Q: What does ωB97M-V without VV10//ωB97X-D3(BJ) give for gaseous ScCl (name: scandium monochloride) (remark: not checked against measurements; a ground state's spin is unsure; spin-contaminated)?
A: The isotropic static electronic polarizability is 15.6 Å^3.

Task: estimate the ωB97M-V without VV10//ωB97X-D3(BJ) result for gaseous AlMe3 (name: trimethylaluminium (TMA)) (remark: not checked against measurements).
Answer: isotropic static electronic polarizability 9.89 Å^3

Task: estimate the ωB97M-V without VV10//ωB97X-D3(BJ) result for gaseous YH (name: yttrium monohydride) (remark: not checked against measurements).
Answer: isotropic static electronic polarizability 18.7 Å^3

Task: estimate the ωB97M-V without VV10//ωB97X-D3(BJ) result for gaseous Mo(NtBu)2H2 (name: bis(tert-butylimido)dihydridomolybdenum) (remark: not checked against measurements).
Answer: isotropic static electronic polarizability 24.8 Å^3

Task: estimate the ωB97M-V without VV10//ωB97X-D3(BJ) result for gaseous Zn(iPr)2 (name: diisopropylzinc) (remark: not checked against measurements).
Answer: isotropic static electronic polarizability 15.5 Å^3

Task: estimate the ωB97M-V without VV10//ωB97X-D3(BJ) result for gaseous BH2(OH) (name: hydroxyborane) (remark: not checked against measurements).
Answer: isotropic static electronic polarizability 3.18 Å^3

Q: What does ωB97M-V without VV10//ωB97X-D3(BJ) give for gaseous IrO2Cl (name: chlorodioxoiridium) (remark: not checked against measurements)?
A: The isotropic static electronic polarizability is 8.27 Å^3.

Q: What does ωB97M-V without VV10//ωB97X-D3(BJ) give for gaseous ReI2 (name: rhenium diiodide) (remark: not checked against measurements)?
A: The isotropic static electronic polarizability is 17.4 Å^3.

Q: What does ωB97M-V without VV10//ωB97X-D3(BJ) give for gaseous InMe(OH)2 (name: dihydroxo(methyl)indium) (remark: not checked against measurements)?
A: The isotropic static electronic polarizability is 8.43 Å^3.

Task: estimate the ωB97M-V without VV10//ωB97X-D3(BJ) result for gaseous ZrF(NH2) (name: amidofluorozirconium) (remark: not checked against measurements; a ground state's spin is unsure).
Answer: isotropic static electronic polarizability 13.3 Å^3

Q: What does ωB97M-V without VV10//ωB97X-D3(BJ) give for gaseous GeCl3(NEt2) (name: trichloro(diethylamino)germane) (remark: not checked against measurements)?
A: The isotropic static electronic polarizability is 19.0 Å^3.

Task: estimate the ωB97M-V without VV10//ωB97X-D3(BJ) result for gaseous TaF5(PH3) (name: pentafluoro(phosphine)tantalum) (remark: not checked against measurements).
Answer: isotropic static electronic polarizability 10.2 Å^3